Simulation summary

compound & symmetry & system & functional & remark & result \\
\hline
bare monoclinic HfO2(001) & - & surface Hf atom (bonded to 6 O, and to O of the adsorbate; 1.1 Å below the adsorbate-free surface's top heavy atom) beside intact adsorbed EtOH, coverage 0.95 per nm² & HSE06 ΔSCF on r2SCAN+rVV10 geometries & its lab check passed, but had no case like this; the surface is metastable, as it has a lower form; its calibration, in a metal, may not carry over; at best metastable, as a reacted form is lower; less sure for a transition metal in a compound & core-level Hf 4f7/2 binding energy (from the vacuum level of the adsorbate-free surface, calibrated to one measured line) 22.23 eV \\
4H-SiC(000$\bar{1}$) with bilayer steps and an adsorbed H layer & - & reaction SiH3(g) + H* → SiH4(g) (abstraction by a radical) at a surface Si atom at a step's edge, 2.62 nm² surface cell & HSE06-D3(BJ)//r2SCAN+rVV10 & r2SCAN+rVV10 missed its lab check on barriers; a barrierless path may exist & activation barrier (from the adsorbed state) 0.18 eV; transition-state energy (relative to the separated reactants) -0.17 eV; reverse barrier (from the adsorbed products) 0.19 eV; overall barrier (largest rise from any state to a later one, desorption included) 0.30 eV \\
TiN & Fm-3m & randomly placed N vacancies, 12.0 per 100 lattice sites, or 24% of the N sites & LDA on PBEsol geometries & - & density of states at the Fermi level 0.50 states/(eV atom) \\
gallium mononitride & - & point defect Mg$_\text{Ga}$, charge 0, spin 1/2, about C1 symmetry, nucleus: Ga with 4 N at 1.91 to 1.96 Å, 1.91 Å from the atom with the most spin, mean of 2 alike, the lower in isotropic coupling's size of 2 such & DD-PBE0 on HSE06 geometries & may not be the lowest state of this charge; the cell is far too small for this state; the isotropic part lacks core polarization & isotropic ⁶⁹Ga hyperfine coupling a -25.5 MHz; axial ⁶⁹Ga hyperfine coupling b (A∥ = a + 2b) -0.69 MHz \\
β-Si3N4 & P63/m & Mg on Si's site next to interstitial H, charge 0, Cs symmetry, further mode above the host's phonon bands: the highest of 2, largest on an N with 2 Si and 1 Mg as neighbours & r²SCAN & - & harmonic wavenumber 1203 cm-1 \\
amorphous InGaZnO$_4$ quenched at 270 K/ps & - & O atom (bonded to 1 In, 1 Ga and 2 Zn; 3.05 Å from the defect) at an O vacancy holding one H (charge +1; as H on metal; the missing O was bonded to 2 In and 2 Zn; nearest metals Zn at 2.0 Å, Zn at 2.0 Å, In at 2.1 Å, Zn at 3.2 Å and Ga at 3.3 Å) & r²SCAN & not checked against measurements; a learned potential made the glass; includes a lasting rearrangement of the glass; without the cell's charged background, about 0.2 eV higher per unit of positive charge; with the core hole its sign may differ & initial-state O 1s binding-energy shift (relative to its element's mean in the defect-free film) 0.05 eV; initial-state O 1s binding-energy shift (relative to the same atom without the defect) 0.01 eV \\
elemental silicon & - & (Ge$_\text{Si}$–Zn$_\text{Si}$) defect complex, charge +1, spin 3/2, about C3v symmetry, nucleus: Zn with 3 Si at 2.44 to 2.45 Å and 1 Ge at 2.49 Å, part of the defect and with the most spin & PBEsol on HSE06 geometries & the ground state is unsure; probably depends on the cell's size; sensitive to the k-mesh; the isotropic part lacks core polarization & isotropic ⁶⁷Zn hyperfine coupling a -4.52 MHz; axial ⁶⁷Zn hyperfine coupling b (A∥ = a + 2b) -0.02 MHz \\
amorphous Al2O3 with 7.2 OH per nm² & - & reaction O-H* + MoF6 → O-MoF5* + HF at a full inhibitor layer of bis(dimethylamino)dimethylsilane (bound by SiMe2(NMe2)2 + H* → SiC4H12N* + C2H7N; 1.8 per nm²), 1.11 nm² cell & HSE06-D3(BJ)//r2SCAN+rVV10 & not checked against measurements; one patch of a glass that a learned potential made; the slab has a lower form & reaction energy (from the separated reactants to the adsorbed products) -2.01 eV; reaction energy (from the separated reactants to the separated products) -1.27 eV \\
reaction Ru(acac)2(CO)2(g) + Al(CH3)3(g) → RuAl(s) + 1/2 CH3CHCHC(CH3)O(g) + 3 CH3CCH(g) + 3/2 HCHO(g) + 2 CO(g) + 2 H2O(g) & - & acac: acetylacetonate & CCSD(T) with measured sublimation enthalpies and rev-vdW-DF2's formation energy of the solid & - & reaction enthalpy at 298 K 6.59 eV \\
single Mo adatom on W(110) with 0.25 ML Co substituted into the top layer & - & - & r2SCAN+rVV10 & this method missed its lab check on metal adatoms; the added element's arrangement is assumed & adsorption energy from the free atom (negative if bound) -5.303 eV \\
Rh(acac)(CO)2 adsorbed on Rh(111) precovered with 10.2 H per nm² & - & 1.57 nm² cell, acac: acetylacetonate & rev-vdW-DF2 & - & net Bader charge on the adsorbate -0.21 e; work function change on adsorption -0.48 eV; highest harmonic wavenumber of the adsorbate 3058 cm-1 \\
missing O atom near the interface of amorphous Al$_2$O$_3$ with amorphous InGaZn$_4$O$_7$ & - & 2.6 Å from interface 2 in a-InGaZn$_4$O$_7$, coordinated by 3 In & TASK & one site in one model; a metastable level in HSE06; the glass itself may hold the carrier; not converged with the cell's size; a lower structure may be missing; the same calculation in HSE06 missed its lab check & transition level above valence band of amorphous InGaZn4O7 (+2/+1) 1.65 eV \\
normal Al-O bond near the interface of a-Al$_2$O$_3$ on a-InGa$_3$Zn$_2$O$_8$ & - & 0.8 Å into the amorphous Al2O3 from interface 2, total charge 0, reaction: Al-O + H2 → Al-H + H-O & r²SCAN & one path at one site in one model; not checked against measurements & forward barrier 0.28 eV; reverse barrier 0.14 eV; reaction energy (final less initial state) 0.14 eV \\
the aqueous cleavage of the Si-F bond of Si(OSiH3)2(OH)-F (a cluster model of fluorinated SiO2) by OH⁻ & - & 3 further explicit waters, etchant at 1 mol/L, associative path & DLPNO-CCSD(T)/CBS//B3LYP-D4 plus ωB97M-V/SMD solvation & this method missed its lab check; the change with temperature is unreliable & log10 of the Eyring rate per bond in s⁻¹ (80 °C, 1 mol/L of etchant) 2.1 \\
missing O atom near the interface of amorphous HfO$_2$ with amorphous InGaZnO$_4$ & - & 2.0 Å into the amorphous InGaZnO4 from interface 2, total charge +1, reaction: H in the O vacancy → the vacancy + H on a nearby anion & HSE06 + transition-state theory with a kT/h prefactor & one path at one site in one model; not checked against measurements & log10 of the zero-point-corrected reverse rate per second (at 125 °C) -5.2; log10 of the zero-point-corrected reverse rate per second (at 400 °C) 2.4 \\
gaseous nPrSH & - & name: 1-propanethiol & ωB97M-V//ωB97X-D3(BJ) & - & change in the cation's energy on relaxing from the neutral's geometry -0.07 eV \\
gas-phase reaction Ti(C5Me5)(OtBu)3 → Ti(C5Me5)(OH)(OtBu)2 + Me2C=CH2 & - & - & PBE0-D3(BJ) & not checked against measurements & activation enthalpy at 298 K (one step) 225.0 kJ/mol; activation entropy at 298 K and 1 bar (one step) 3 J/(mol K) \\
gaseous Si(NHMe) & - & name: (methylamido)silicon & ωB97M-V//ωB97X-D3(BJ) & - & change in the cation's energy on relaxing from the neutral's geometry -0.07 eV \\
N_O defect in a-In-Ga-Zn-O with a cation ratio of In:Ga:Zn = 1:2:1 & - & on a host O site, original nearest neighbours Ga (1.82 Å), Ga (1.87 Å) and In (2.08 Å) & DD-PBE0 & a learned potential made the glass; not checked against measurements, and a related check on crystals missed; one site in one model & transition level below conduction band (+1/-1) 1.60 eV; transition level above valence band (+1/-1) 2.21 eV \\
hydrogen interstitial (H_i) in amorphous In-Zn oxide with In:Zn = 5:1 & - & model 3 (174 atoms/cell), Fermi level at E$_C$, reservoir ½H$_2$ & HSE & a learned potential made the glass; not checked against measurements; includes a lasting rearrangement of the glass & formation energy at the most stable site (charge -1, as a hydroxyl beside two trapped electrons) -0.73 eV \\
m-HfO$_2$ (space group P21/c) with substitutional Gd at 12.5% and Si at 6.25% of cation sites plus charge-compensating vacancies at 3.12% of O sites & - & fully relaxed, single Hf$_{26}$Gd$_4$Si$_2$O$_{62}$ SQS & DFT-LDA & not checked against measurements & shortest edge of the pseudocubic cell 5.152 Å; middle edge of the pseudocubic cell 5.154 Å; longest edge of the pseudocubic cell 5.226 Å \\
reaction MoO2Br2(g) + 4 BH3(g) → Mo(s) + 2 BH2Br(g) + 2 BH2OH(g) + H2(g) & - & - & r2SCAN+rVV10//rev-vdW-DF2 & this method missed its lab check, putting depositions too far uphill & electronic reaction energy -4.05 eV; reaction free energy with each gas at 1 bar (200 °C) -3.81 eV; reaction free energy with each gas at 1 bar (300 °C) -3.81 eV; reaction free energy with each gas at 1 bar (400 °C) -3.80 eV \\
α-cristobalite SiO2(101) with 4.9 single silanols per nm² & - & etch step (*O)GeF3 + H2O(g) → *OH + GeF3(OH)(g) (H2O breaking the last Ge-O back bond; once the site has reacted with 2 HF; Ge in place of the reacting Si atom; the site also has a dative bond to *OH), 1.63 nm² cell & HSE06-D3(BJ)//r2SCAN+rVV10 with a CCSD(T) cluster correction & not checked against measurements & adsorption energy before reaction (negative if bound) -0.71 eV; reaction energy (from the separated reactants to the separated products) 0.23 eV; reaction energy (from the separated reactants to the adsorbed products, before desorption) -0.62 eV; desorption energy of the gaseous product 0.85 eV \\
Pt_4 cluster adsorbed on Ir(111) & - & putative global minimum, unreacted with the surface & RPBE & the same calculation in r2SCAN+rVV10 missed its lab check; a larger cell may hold a lower, longer shape & binding energy per atom against isolated adatoms (positive if bound) 0.24 eV; energy to detach one atom as an isolated adatom 0.23 eV; energy per atom relative to the bulk metal 0.37 eV; binding energy per atom against free atoms (positive if bound) 4.46 eV; energy to split into adsorbed clusters of 2 and 2 atoms 0.56 eV \\